{"compound": "Si-I", "system": "complex formed by a chromium interstitial defect and a gallium substitutional, charge 0, spin 5/2, about C3v symmetry, nucleus: Si with 4 Si at 2.36 Å, 4.53 Å from the atom with the most spin, mean of 3 alike", "method": "HSE06", "remark": "the isotropic part lacks core polarization", "smallest-magnitude principal value of the ²⁹Si hyperfine tensor [MHz]": -2.52, "median-magnitude eigenvalue of A(²⁹Si) [MHz]": -2.66, "²⁹Si A-tensor eigenvalue of greatest magnitude [MHz]": -3.17}
{"compound": "4H-CSi", "system": "beryllium at the silicon position, 4H polytype, charge 0, spin 1, on the hexagonal site of Si, about Cs symmetry, nucleus: Si with 4 C at 1.87 to 1.90 Å, 1.87 Å from the atom with the most spin, mean of 2 alike, the lower in isotropic coupling's size of 2 such", "method": "HSE06", "remark": "the isotropic part lacks core polarization", "smallest-magnitude principal value of the ²⁹Si hyperfine tensor [MHz]": 8.61, "median-magnitude eigenvalue of A(²⁹Si) [MHz]": 10.8, "²⁹Si A-tensor eigenvalue of greatest magnitude [MHz]": 11.5}